Relaxed structures from a DFT study of these cases:
- an S vacancy with added 2 H near the interface of amorphous Al2O3 on monolayer MoS2
- an S vacancy near the interface of amorphous Al2O3 on monolayer MoS2

They can include metastable forms and reference structures, such as a clean host or a free molecule. Learned potentials proposed many of the starting structures, and made any amorphous part.

A periodic cell (Al60H10Mo16O94S31), relaxed in r2SCAN+rVV10:
211
Lattice="12.6898 0 0 0 10.9897 0 0 0 19.6064" pbc="T T T"
S 3.656 1.675 1.516
S 2.028 4.372 1.511
S 11.569 4.422 1.549
S 0.468 7.159 1.503
S 3.658 7.158 1.51
S 2.073 9.906 1.509
S 5.305 9.966 1.48
S 0.441 1.668 1.607
S 6.843 1.723 1.551
S 9.997 1.684 1.566
S 8.396 4.445 1.575
S 5.24 4.468 1.559
S 6.786 7.153 1.58
S 9.968 7.176 1.566
S 8.432 9.93 1.552
S 11.563 9.901 1.577
Mo 2.084 6.159 3.026
Mo 3.761 9.04 3.006
Mo 2.079 0.746 3.079
Mo 11.575 0.742 3.13
Mo 5.253 0.781 3.08
Mo 8.41 0.773 3.114
Mo 0.468 3.505 3.128
Mo 3.633 3.504 3.078
Mo 6.808 3.538 3.132
Mo 9.992 3.522 3.123
Mo 5.142 6.274 3.136
Mo 8.389 6.265 3.135
Mo 11.588 6.259 3.09
Mo 0.502 8.972 3.084
Mo 6.828 9.033 3.091
Mo 9.995 9.002 3.132
H 3.443 6.328 4.16
H 4.162 7.833 4.185
S 3.654 1.67 4.628
S 0.56 7.133 4.618
S 2.14 9.843 4.572
S 5.255 9.945 4.639
S 0.494 1.653 4.67
S 6.813 1.691 4.67
S 9.996 1.683 4.672
S 2.07 4.414 4.658
S 5.18 4.444 4.677
S 8.402 4.434 4.696
S 11.58 4.456 4.655
S 6.756 7.198 4.667
S 10.007 7.171 4.676
S 8.406 9.928 4.678
S 11.616 9.889 4.673
H 1.99 10.649 6.552
H 8.316 6.995 6.763
H 9.044 2.052 7.084
H 3.209 2.333 7.298
O 2.236 2.64 7.339
O 11.355 3.527 7.325
O 2.278 10.912 7.439
O 10.535 9.159 7.639
O 11.639 6.596 7.677
O 8.505 6.902 7.709
O 12.337 0.651 7.816
O 4.706 2.044 7.763
O 0.744 8.906 7.838
O 9.444 1.662 7.867
O 6.631 4.563 7.994
O 1.06 5.349 8.04
O 3.84 4.793 8.096
Al 11.989 4.907 8.105
Al 1.333 1.316 8.207
Al 11.246 2.043 8.172
Al 10.218 7.566 8.176
Al 11.987 9.882 8.2
Al 0.762 7.153 8.277
O 2.724 7.578 8.286
Al 5.236 3.611 8.392
Al 2.514 9.381 8.449
O 4.542 9.894 8.421
Al 2.181 4.059 8.461
Al 7.113 6.079 8.601
O 5.606 7.138 8.576
Al 5.145 0.616 8.681
Al 3.946 6.42 8.757
O 6.814 1.082 9.112
O 0.486 2.772 9.186
Al 8.529 1.41 9.389
Al 5.524 8.732 9.364
O 2.35 1.11 9.648
O 11.562 4.854 9.841
O 10.874 1.941 9.936
O 10.097 7.243 9.886
O 0.24 7.324 9.987
O 12.011 9.91 9.988
O 2.611 3.766 10.149
O 9.357 0.051 10.154
O 5.243 3.397 10.187
O 6.89 9.352 10.234
O 2.161 9.654 10.219
O 7.594 6.198 10.304
O 4.849 0.55 10.493
O 3.688 6.17 10.515
Al 1.598 2.385 10.637
O 8.009 2.583 10.628
Al 11.765 3.304 10.67
Al 11.526 6.428 10.742
Al 11.217 0.296 10.802
Al 3.117 0.151 10.941
Al 6.191 1.931 10.854
O 4.651 8.571 10.886
Al 0.575 8.863 10.891
Al 3.98 4.458 11.101
Al 8.23 10.113 11.081
Al 8.927 7.162 11.308
O 0.164 0.915 11.378
Al 3.417 7.565 11.632
Al 5.625 9.957 11.743
O 0.479 3.251 11.825
Al 6.829 5.623 11.777
O 9.164 8.849 11.843
O 7.05 0.189 11.987
O 10.546 3.556 12.02
O 2.606 1.679 12.131
Al 8.831 3.138 12.055
O 10.233 6.249 12.092
O 1.758 7.949 12.131
O 12.565 5.717 12.239
O 5.309 4.977 12.28
O 12.048 8.432 12.301
O 3.902 10.354 12.416
O 10.637 10.849 12.49
O 5.861 2.292 12.62
O 2.864 4.396 12.632
O 7.7 4.329 12.677
O 7.732 6.811 12.731
Al 0.749 1.548 12.905
Al 10.552 9.132 13.023
Al 0.996 4.444 13.083
Al 10.939 4.961 13.086
Al 0.458 7.186 13.125
O 8.817 1.819 13.195
O 6.205 9.034 13.183
O 4.007 7.141 13.314
Al 7.078 1.26 13.614
Al 3.203 2.717 13.608
Al 10.315 1.068 13.703
Al 6.08 3.831 13.684
O 1.412 0.045 13.788
Al 3.149 10.833 13.871
Al 3.379 5.607 14.013
O 11.998 1.565 14.075
O 1.473 2.869 14.127
Al 8.104 5.748 14.1
O 1.551 5.893 14.138
Al 4.913 8.403 14.165
O 12.177 4.363 14.298
O 9.635 4.823 14.306
O 4.332 3.899 14.478
O 9.462 8.665 14.462
O 3.741 1.306 14.655
O 12.089 7.167 14.658
O 6.874 2.631 14.818
O 6.551 5.268 14.803
Al 7.493 9.152 14.753
O 6.949 10.917 14.798
O 3.663 9.505 14.932
O 11.708 9.767 14.902
Al 0.259 10.962 15.098
O 9.774 0.449 15.21
Al 12.592 2.847 15.377
O 6.032 8.249 15.497
Al 0.059 5.659 15.656
O 8.462 6.591 15.713
O 3.641 5.883 15.812
Al 10.13 7.144 15.754
Al 9.914 4.362 16.029
Al 12.54 8.392 15.987
Al 10.034 9.815 16.021
O 10.806 2.834 16.221
Al 4.428 4.349 16.244
O 1.149 9.643 16.195
O 0.505 1.31 16.254
Al 4.087 1.451 16.407
O 11.012 5.688 16.394
O 8.25 9.636 16.427
O 0.68 4.132 16.47
Al 2.883 9.54 16.51
Al 7.073 0.035 16.641
Al 7.029 2.769 16.584
Al 7.1 5.528 16.591
O 0.968 7.018 16.613
Al 9.857 1.411 16.679
O 3.36 3.028 16.813
O 8.343 4.149 16.776
O 10.898 8.364 16.766
O 5.742 1.332 16.882
O 5.914 4.105 17.049
O 8.167 1.455 17.141
Al 2.64 6.633 17.112
O 3.015 0.214 17.203
Al 5.577 8.091 17.189
O 3.643 8.156 17.325
O 10.58 0.011 17.474
Al 1.973 3.838 17.61
Al 1.364 0.8 17.678
O 6.33 6.665 17.68
O 5.951 9.804 17.683
H 11.351 10.861 18.057
O 2.622 5.305 18.207
H 5.436 10.248 18.366
O 1.533 2.376 18.553
O 0.334 10.842 18.678
H 0.586 10.037 19.131
H 1.015 2.377 19.38

A periodic cell (Al60H10Mo16O94S31, charge +1, net moment 1 μB), relaxed in r2SCAN+rVV10:
211
Lattice="12.6898 0 0 0 10.9897 0 0 0 19.6064" pbc="T T T"
S 0.393 7.128 1.418
S 3.593 7.111 1.383
S 3.598 1.622 1.493
S 6.757 1.631 1.498
S 9.932 1.626 1.508
S 1.987 4.353 1.474
S 5.181 4.386 1.465
S 8.343 4.372 1.495
S 11.523 4.367 1.487
S 6.765 7.106 1.453
S 9.916 7.127 1.486
S 2.047 9.854 1.485
S 5.163 9.866 1.465
S 8.349 9.874 1.488
S 11.493 9.873 1.505
S 0.397 1.627 1.574
Mo 1.995 6.229 2.933
Mo 3.596 3.48 3.03
Mo 8.333 6.207 3.048
Mo 11.526 6.216 3.02
Mo 5.163 6.262 2.986
Mo 0.423 8.938 3.013
Mo 3.642 8.877 3.002
Mo 6.75 8.94 3.026
Mo 2.024 0.696 3.054
Mo 5.175 0.696 3.052
Mo 8.337 0.711 3.057
Mo 11.509 0.699 3.078
Mo 0.418 3.479 3.076
Mo 6.752 3.471 3.052
Mo 9.934 3.469 3.055
Mo 9.926 8.951 3.059
H 3.65 7.134 3.944
S 2.046 9.78 4.545
S 0.429 1.62 4.624
S 3.603 1.635 4.589
S 6.748 1.631 4.613
S 9.923 1.634 4.614
S 5.148 4.448 4.575
S 8.34 4.379 4.615
S 11.519 4.415 4.591
S 2.038 4.464 4.572
S 0.472 7.12 4.56
S 6.709 7.133 4.595
S 9.938 7.118 4.598
S 5.165 9.81 4.595
S 11.538 9.843 4.607
S 8.329 9.859 4.607
H 1.967 2.955 6.388
H 1.978 10.663 6.551
H 8.338 6.988 6.76
H 9.038 2.028 7.065
O 2.17 2.698 7.298
O 11.402 3.547 7.322
H 3.879 2.06 7.358
O 2.299 10.944 7.424
O 10.531 9.195 7.649
O 11.639 6.637 7.676
O 8.512 6.92 7.711
O 12.343 0.679 7.826
O 4.759 2.025 7.784
O 0.752 8.943 7.839
O 9.447 1.7 7.872
O 6.648 4.58 8.022
O 1.056 5.383 8.048
O 3.824 4.782 8.122
Al 11.979 4.95 8.102
Al 1.323 1.32 8.223
Al 11.236 2.067 8.159
Al 10.216 7.602 8.186
Al 11.986 9.906 8.209
Al 0.758 7.188 8.278
O 2.724 7.598 8.29
O 4.57 9.887 8.43
Al 5.251 3.686 8.457
Al 2.123 4.082 8.538
Al 2.511 9.399 8.45
Al 7.133 6.105 8.617
O 5.606 7.134 8.587
Al 5.212 0.542 8.75
Al 3.936 6.431 8.764
O 6.825 1.138 9.083
O 0.558 2.816 9.19
Al 8.54 1.447 9.399
Al 5.543 8.716 9.389
O 2.414 1.163 9.616
O 11.57 4.886 9.84
O 10.917 1.976 9.931
O 10.104 7.278 9.896
O 0.247 7.357 9.987
O 12.024 9.941 9.993
O 9.367 0.096 10.166
O 5.239 3.385 10.205
O 2.632 3.781 10.187
O 6.901 9.392 10.23
O 2.166 9.703 10.212
O 7.603 6.237 10.319
O 4.871 0.562 10.513
O 3.691 6.184 10.522
O 8.012 2.607 10.643
Al 1.613 2.391 10.662
Al 11.77 3.351 10.688
Al 11.245 0.33 10.809
Al 11.536 6.463 10.754
Al 6.212 1.945 10.903
O 4.666 8.582 10.904
Al 0.587 8.89 10.901
Al 3.123 0.179 10.951
Al 3.99 4.483 11.138
Al 8.247 10.144 11.094
Al 8.946 7.203 11.33
O 0.221 0.94 11.361
Al 3.434 7.574 11.652
O 0.487 3.273 11.835
Al 6.849 5.659 11.8
Al 5.631 9.975 11.766
O 9.184 8.891 11.865
O 7.05 0.228 11.983
O 10.551 3.586 12.029
O 2.627 1.699 12.132
Al 8.838 3.167 12.073
O 10.248 6.277 12.1
O 1.775 7.974 12.128
O 12.58 5.74 12.239
O 5.328 5 12.281
O 12.063 8.457 12.303
O 3.907 10.376 12.42
O 10.67 10.889 12.492
O 5.865 2.32 12.649
O 2.88 4.417 12.652
O 7.711 4.359 12.692
O 7.751 6.846 12.75
Al 0.764 1.571 12.916
Al 1.006 4.466 13.095
Al 10.95 4.993 13.101
Al 0.475 7.208 13.128
Al 10.586 9.174 13.057
O 8.824 1.84 13.202
O 6.214 9.06 13.197
O 4.024 7.154 13.328
Al 7.09 1.29 13.643
Al 3.222 2.739 13.627
Al 10.326 1.098 13.711
Al 6.095 3.863 13.71
O 1.423 0.067 13.792
Al 3.16 10.85 13.883
Al 3.387 5.629 14.038
O 12.01 1.593 14.074
O 1.488 2.888 14.131
Al 8.118 5.784 14.123
O 1.563 5.919 14.143
Al 4.927 8.418 14.184
O 12.19 4.387 14.303
O 9.646 4.856 14.32
O 4.346 3.925 14.497
O 9.47 8.694 14.481
O 3.756 1.323 14.663
O 12.104 7.187 14.658
O 6.893 2.663 14.837
O 6.563 5.302 14.816
Al 7.509 9.176 14.778
O 6.964 10.94 14.813
O 3.664 9.515 14.938
O 11.721 9.781 14.872
Al 0.261 10.987 15.096
O 9.792 0.473 15.218
Al 12.6 2.871 15.387
O 6.046 8.275 15.515
Al 0.069 5.683 15.666
O 8.47 6.622 15.736
O 3.652 5.908 15.829
Al 10.135 7.173 15.778
Al 9.924 4.392 16.045
Al 12.553 8.411 15.979
Al 10.041 9.843 16.035
O 10.815 2.862 16.223
O 1.145 9.676 16.217
O 0.509 1.329 16.253
Al 4.431 4.372 16.271
Al 4.097 1.472 16.419
O 11.024 5.719 16.407
O 8.262 9.665 16.449
O 0.69 4.155 16.475
Al 2.888 9.559 16.518
Al 7.04 2.798 16.606
Al 7.106 5.556 16.611
O 0.981 7.046 16.618
Al 7.083 0.062 16.661
Al 9.867 1.442 16.686
O 3.366 3.046 16.825
O 8.353 4.179 16.793
O 10.92 8.4 16.771
O 5.753 1.359 16.894
O 5.923 4.132 17.065
Al 2.649 6.655 17.128
O 3.024 0.232 17.204
O 8.18 1.482 17.154
Al 5.585 8.119 17.208
O 3.649 8.18 17.338
O 10.601 0.044 17.476
Al 1.975 3.851 17.623
Al 1.366 0.804 17.676
O 6.335 6.692 17.7
O 5.96 9.833 17.699
H 11.357 10.908 18.078
O 2.632 5.319 18.213
H 5.424 10.282 18.363
O 1.521 2.381 18.549
O 0.377 10.848 18.727
H 0.507 9.909 18.873
H 1.006 2.386 19.377

A periodic cell (Al60H10Mo16O94S31, charge +1, net moment 1 μB), relaxed in r2SCAN+rVV10:
211
Lattice="12.6898 0 0 0 10.9897 0 0 0 19.6064" pbc="T T T"
S 3.71 7.056 1.408
S 6.871 1.536 1.547
S 3.702 1.55 1.544
S 2.08 4.264 1.526
S 5.314 4.259 1.499
S 8.462 4.278 1.542
S 11.634 4.278 1.538
S 0.509 7.03 1.458
S 6.894 7.027 1.481
S 10.034 7.034 1.533
S 2.149 9.793 1.509
S 5.27 9.794 1.514
S 8.458 9.785 1.534
S 11.6 9.786 1.541
S 0.506 1.549 1.617
S 10.042 1.538 1.554
Mo 2.092 6.182 3.001
Mo 5.313 6.167 3.013
Mo 3.711 8.814 3.039
Mo 0.537 8.852 3.044
Mo 2.129 0.622 3.103
Mo 5.278 0.622 3.104
Mo 8.45 0.619 3.106
Mo 11.621 0.612 3.118
Mo 0.517 3.392 3.135
Mo 3.702 3.385 3.099
Mo 6.88 3.369 3.104
Mo 10.049 3.378 3.106
H 3.704 5.289 3.079
Mo 8.446 6.116 3.092
Mo 11.644 6.127 3.073
Mo 6.856 8.852 3.068
Mo 10.037 8.862 3.101
H 3.724 7.084 3.992
S 5.306 4.339 4.65
S 11.625 4.327 4.65
S 6.823 7.047 4.64
S 10.049 7.031 4.643
S 0.574 7.055 4.624
S 2.139 9.702 4.586
S 5.256 9.728 4.628
S 11.651 9.755 4.647
S 0.53 1.532 4.677
S 6.864 1.534 4.669
S 10.04 1.539 4.665
S 3.702 1.553 4.658
S 8.46 4.29 4.666
S 2.105 4.372 4.654
S 8.438 9.767 4.653
H 1.814 10.598 6.596
H 8.302 7.023 6.77
H 9.143 2.365 7.223
H 3.237 2.369 7.286
O 2.256 2.667 7.301
O 11.333 3.585 7.327
O 2.267 10.921 7.387
O 10.527 9.198 7.619
O 4.709 2.074 7.745
O 11.629 6.643 7.672
O 8.496 6.936 7.713
O 12.344 0.682 7.807
O 0.736 8.946 7.828
O 9.48 1.771 7.902
O 6.623 4.598 7.991
O 1.05 5.386 8.031
O 3.826 4.819 8.093
Al 11.978 4.96 8.113
Al 1.355 1.34 8.172
Al 11.325 2.116 8.233
Al 10.207 7.61 8.181
Al 11.975 9.92 8.2
Al 0.762 7.195 8.28
O 2.715 7.612 8.277
Al 5.226 3.643 8.393
O 4.525 9.93 8.421
Al 2.158 4.077 8.451
Al 2.522 9.417 8.451
Al 7.1 6.113 8.61
O 5.592 7.171 8.575
Al 5.14 0.652 8.687
Al 3.931 6.447 8.756
O 6.807 1.125 9.112
O 0.487 2.792 9.111
Al 8.518 1.466 9.385
Al 5.512 8.765 9.368
O 2.357 1.14 9.622
O 11.548 4.909 9.849
O 10.081 7.294 9.889
O 10.919 1.993 9.993
O 0.232 7.367 9.985
O 11.998 9.944 9.984
O 9.356 0.111 10.146
O 2.574 3.787 10.144
O 5.218 3.422 10.183
O 6.88 9.395 10.227
O 2.156 9.689 10.213
O 7.579 6.237 10.311
O 4.84 0.584 10.494
O 3.664 6.199 10.511
Al 1.553 2.393 10.616
O 7.995 2.631 10.634
Al 11.699 3.398 10.735
Al 11.232 0.336 10.812
Al 11.511 6.495 10.754
Al 3.106 0.19 10.941
Al 6.177 1.965 10.86
O 4.645 8.599 10.892
Al 0.572 8.907 10.891
Al 3.95 4.484 11.095
Al 8.221 10.168 11.066
Al 8.904 7.213 11.312
O 0.211 0.914 11.372
Al 3.407 7.594 11.633
Al 5.614 9.992 11.748
O 0.445 3.275 11.815
Al 6.805 5.668 11.785
O 9.144 8.902 11.841
O 7.037 0.231 11.985
O 2.593 1.714 12.125
Al 8.795 3.183 12.073
O 10.499 3.633 12.055
O 10.219 6.32 12.104
O 1.748 7.987 12.131
O 12.546 5.753 12.239
O 5.286 5.009 12.272
O 12.034 8.464 12.292
O 3.89 10.39 12.416
O 10.639 10.888 12.491
O 5.848 2.332 12.624
O 2.84 4.429 12.628
O 7.675 4.379 12.697
O 7.707 6.86 12.738
Al 0.752 1.571 12.907
Al 10.536 9.165 13.015
Al 0.974 4.475 13.077
Al 10.913 5.038 13.111
Al 0.449 7.222 13.122
O 8.801 1.857 13.205
O 6.187 9.077 13.194
O 3.992 7.17 13.319
Al 7.059 1.299 13.62
Al 3.189 2.753 13.599
Al 10.301 1.103 13.703
Al 6.061 3.873 13.685
O 1.404 0.077 13.809
Al 3.14 10.868 13.874
Al 3.356 5.64 14.016
O 11.988 1.597 14.072
O 1.455 2.904 14.12
Al 8.07 5.807 14.117
O 1.531 5.926 14.138
Al 4.893 8.434 14.169
O 12.155 4.403 14.299
O 9.612 4.904 14.327
O 4.312 3.938 14.473
O 9.452 8.703 14.466
O 3.732 1.346 14.652
O 12.075 7.203 14.653
O 6.854 2.675 14.824
O 6.52 5.314 14.819
Al 7.47 9.192 14.756
O 6.934 10.958 14.804
O 3.632 9.53 14.935
O 11.704 9.799 14.902
Al 0.232 0.025 15.101
O 9.77 0.484 15.215
Al 12.574 2.889 15.374
O 6.01 8.286 15.505
Al 0.044 5.7 15.654
O 8.427 6.649 15.735
O 3.615 5.911 15.825
Al 10.102 7.184 15.765
Al 9.898 4.411 16.04
Al 12.521 8.432 15.976
Al 10.018 9.85 16.017
O 10.787 2.88 16.216
Al 4.424 4.384 16.234
O 0.482 1.353 16.261
O 1.112 9.705 16.262
Al 4.075 1.494 16.402
O 10.998 5.736 16.407
O 8.236 9.678 16.433
O 0.664 4.171 16.468
Al 2.861 9.575 16.515
Al 7.06 0.079 16.644
Al 7.014 2.815 16.59
Al 7.078 5.577 16.608
O 0.954 7.067 16.609
Al 9.84 1.459 16.675
O 3.35 3.072 16.818
O 8.326 4.198 16.789
O 10.884 8.408 16.771
O 5.727 1.374 16.891
O 8.154 1.5 17.145
O 5.898 4.148 17.065
Al 2.619 6.666 17.122
O 3.013 0.253 17.199
Al 5.557 8.136 17.196
O 3.622 8.194 17.338
O 10.572 0.065 17.48
Al 1.956 3.872 17.607
Al 1.35 0.813 17.669
O 6.308 6.713 17.708
O 5.938 9.851 17.694
H 11.307 10.942 18.102
O 2.566 5.348 18.235
H 5.352 10.329 18.29
O 1.515 2.397 18.549
H 0.447 9.904 18.74
O 0.424 10.861 18.79
H 1.001 2.409 19.372

A periodic cell (Al60H10Mo16O94S31, charge +1, net moment 1 μB), relaxed in r2SCAN+rVV10:
211
Lattice="12.6898 0 0 0 10.9897 0 0 0 19.6064" pbc="T T T"
S 3.698 1.593 1.534
S 2.075 4.282 1.525
S 0.503 7.078 1.51
S 3.702 7.079 1.522
S 2.119 9.824 1.52
S 5.342 9.889 1.497
S 0.487 1.578 1.623
S 6.883 1.644 1.569
S 10.038 1.6 1.583
S 11.608 4.334 1.564
S 5.283 4.39 1.575
S 8.437 4.361 1.593
S 6.833 7.073 1.588
S 10.009 7.092 1.577
S 11.608 9.821 1.584
S 8.475 9.854 1.566
Mo 2.115 6.075 3.025
Mo 3.81 8.953 3.018
Mo 2.123 0.655 3.093
Mo 5.293 0.702 3.098
Mo 8.45 0.694 3.132
Mo 11.619 0.656 3.144
Mo 0.509 3.42 3.141
Mo 3.678 3.425 3.092
Mo 10.034 3.435 3.139
Mo 6.849 3.459 3.148
Mo 5.195 6.214 3.148
Mo 8.429 6.185 3.148
Mo 11.629 6.176 3.102
Mo 0.544 8.891 3.088
Mo 10.037 8.919 3.14
Mo 6.873 8.951 3.1
H 3.455 6.278 4.159
H 4.281 7.717 4.173
S 3.695 1.591 4.64
S 0.6 7.052 4.618
S 2.188 9.749 4.58
S 0.539 1.567 4.677
S 6.853 1.613 4.685
S 10.041 1.596 4.686
S 2.115 4.34 4.659
S 5.223 4.379 4.686
S 8.443 4.355 4.708
S 11.622 4.366 4.659
S 6.805 7.123 4.68
S 10.048 7.092 4.682
S 8.449 9.844 4.685
S 11.659 9.8 4.678
S 5.3 9.861 4.651
H 1.934 10.624 6.553
H 8.292 7.034 6.772
H 9.126 2.314 7.197
H 3.236 2.353 7.286
O 2.256 2.655 7.306
O 11.343 3.57 7.314
O 2.286 10.918 7.404
O 10.533 9.187 7.625
O 4.711 2.06 7.742
O 11.632 6.629 7.666
O 8.498 6.928 7.712
O 12.346 0.671 7.797
O 0.745 8.931 7.821
O 9.479 1.75 7.894
O 6.629 4.583 7.986
O 1.055 5.373 8.024
O 3.833 4.807 8.086
Al 11.985 4.946 8.105
Al 1.353 1.328 8.171
Al 11.32 2.1 8.221
Al 10.211 7.591 8.178
Al 11.991 9.911 8.191
Al 0.769 7.181 8.273
O 2.72 7.597 8.274
Al 5.232 3.629 8.386
Al 2.169 4.07 8.443
Al 2.527 9.402 8.445
O 4.535 9.911 8.417
Al 7.105 6.098 8.607
O 5.598 7.155 8.573
Al 5.145 0.634 8.677
Al 3.938 6.434 8.753
O 6.811 1.107 9.104
O 0.476 2.779 9.115
Al 8.522 1.447 9.382
Al 5.519 8.749 9.366
O 2.348 1.128 9.625
O 11.548 4.892 9.839
O 10.085 7.281 9.885
O 10.906 1.976 9.979
O 0.234 7.352 9.977
O 12.005 9.934 9.976
O 9.356 0.089 10.143
O 2.577 3.776 10.136
O 5.222 3.409 10.177
O 6.885 9.375 10.23
O 2.158 9.677 10.209
O 7.585 6.219 10.308
O 4.84 0.573 10.485
O 3.669 6.184 10.506
Al 1.556 2.387 10.612
O 7.995 2.611 10.629
Al 11.704 3.376 10.72
Al 11.515 6.477 10.748
Al 11.219 0.319 10.805
Al 3.109 0.179 10.936
Al 6.178 1.949 10.854
O 4.647 8.584 10.888
Al 0.576 8.888 10.886
Al 3.954 4.469 11.091
Al 8.225 10.148 11.071
Al 8.908 7.198 11.311
O 0.194 0.907 11.367
Al 3.411 7.576 11.63
Al 5.617 9.974 11.747
O 0.446 3.26 11.809
Al 6.809 5.651 11.78
O 9.152 8.884 11.844
O 7.038 0.213 11.983
O 10.503 3.613 12.044
O 2.59 1.699 12.12
Al 8.797 3.166 12.067
O 10.222 6.299 12.096
O 1.752 7.97 12.124
O 12.55 5.737 12.231
O 5.288 4.993 12.268
O 12.038 8.449 12.286
O 3.893 10.379 12.411
O 10.636 10.873 12.486
O 5.847 2.315 12.618
O 2.842 4.411 12.622
O 7.676 4.36 12.691
O 7.71 6.842 12.734
Al 0.75 1.556 12.902
Al 10.546 9.152 13.023
Al 0.975 4.459 13.073
Al 10.914 5.017 13.103
Al 0.452 7.205 13.117
O 8.8 1.841 13.199
O 6.188 9.057 13.192
O 3.993 7.152 13.316
Al 7.059 1.282 13.616
Al 3.188 2.736 13.595
Al 10.3 1.088 13.698
Al 6.061 3.856 13.68
O 1.403 0.059 13.798
Al 3.14 10.85 13.87
Al 3.357 5.622 14.013
O 11.987 1.581 14.066
O 1.454 2.887 14.115
Al 8.071 5.787 14.112
O 1.534 5.909 14.131
Al 4.894 8.416 14.168
O 12.156 4.387 14.292
O 9.611 4.882 14.319
O 4.311 3.921 14.47
O 9.45 8.683 14.466
O 3.728 1.328 14.649
O 12.079 7.187 14.645
O 6.852 2.657 14.819
O 6.52 5.296 14.812
Al 7.47 9.174 14.754
O 6.934 10.94 14.799
O 3.632 9.514 14.931
O 11.7 9.781 14.885
Al 0.232 0.004 15.093
O 9.768 0.466 15.209
Al 12.573 2.872 15.368
O 6.01 8.269 15.503
Al 0.043 5.684 15.649
O 8.426 6.628 15.731
O 3.613 5.893 15.822
Al 10.098 7.17 15.762
Al 9.896 4.394 16.034
Al 12.521 8.413 15.971
Al 10.015 9.835 16.017
O 10.786 2.862 16.209
Al 4.42 4.365 16.233
O 1.111 9.685 16.246
O 0.481 1.335 16.252
Al 4.071 1.475 16.401
O 10.995 5.72 16.397
O 8.234 9.661 16.43
O 0.662 4.154 16.462
Al 2.858 9.558 16.51
Al 7.057 0.06 16.64
Al 7.013 2.796 16.585
Al 7.076 5.557 16.604
O 0.953 7.048 16.604
Al 9.839 1.441 16.67
O 3.346 3.054 16.814
O 8.325 4.178 16.782
O 10.885 8.392 16.764
O 5.724 1.356 16.885
O 8.152 1.481 17.139
O 5.896 4.129 17.059
Al 2.617 6.649 17.121
O 3.005 0.234 17.197
Al 5.555 8.118 17.195
O 3.62 8.177 17.334
O 10.569 0.047 17.475
Al 1.952 3.855 17.603
Al 1.344 0.801 17.666
O 6.306 6.693 17.7
O 5.934 9.833 17.688
H 11.322 10.924 18.078
O 2.567 5.329 18.231
H 5.361 10.308 18.299
O 1.507 2.385 18.546
H 0.458 9.909 18.813
O 0.383 10.864 18.767
H 0.99 2.394 19.368
